DFT results

[DFT-PBE] WGe2 (space group I4/mmm), Ta-on-W substitution (Ta_W), doped with 20% tantalum: density of states within about 0.4 eV of the Fermi level = 0.324 states/eV per atom